First-principles data

compound & system & method & remark & A$_{iso}$(⁷⁵As) [MHz] & axial hyperfine interaction parameter b for ⁷⁵As (where A∥ = a + 2b) [MHz] \\
\hline
zinc-blende gallium arsenide & Si-Si pair (Si$_\text{As}$–Si$_\text{As}$), charge -1, spin 1/2, about C2v symmetry, nucleus: As with 4 Ga at 2.44 to 2.48 Å, 4.01 Å from the atom with the most spin, mean of 4 alike & PBEsol on HSE06 geometries & probably depends on the cell's size; the isotropic part lacks core polarization; in a test radical the isotropic part was over 25% off the all-electron value & 2.67 & 6.02 \\